Simulation summary

- B2 CoFe [Pm-3m]: r2SCAN+SOC net magnetic moment μ 2.41 μ_B/atom; vs experiment: saturation moment per atom 2.4 μB (nearly complete atomic order)
- BiScSeTe2 [#166]: rVV10 cell volume per atom 31.4 Å3/atom
- CaWO4 [I41/a], +1.12% shear strain between [110] and [001]: HISS theoretical bandgap 6.71 eV
- LaAgZnGa2 [#119]: GGA-PBEsol ΔHf -0.50 eV/atom
- CdHgS2 [I-42d]: r²SCAN Hill-averaged shear modulus GH 15.84 GPa, Young's modulus (Voigt–Reuss–Hill average) 43.65 GPa, C11 70.59 GPa, C12 53.88 GPa, C13 54.11 GPa
- Sc4CuAg3 [#229]: LDA DOS within ~0.4 eV of EF 0.970 states/eV per atom, Hill-averaged shear modulus GH 35.24 GPa, Young's modulus (Voigt–Reuss–Hill average) 95.06 GPa, alloy formation enthalpy from the Pm-3m parent compounds ScAg and ScCu 19.57 meV/atom, Poisson's ratio (Voigt–Reuss–Hill average) 0.349, longitudinal sound velocity vl (polycrystalline) 4.811 km s⁻¹
- SrCdOSe [#186]: GGA-PBEsol bulk modulus 57 GPa
- MgHg3SSe2Te [Cm], +1.2% biaxial strain in the (100) plane: SevenNet-l3i5+D3(BJ) (machine-learned potential) cell volume per atom 29.4 Å3/atom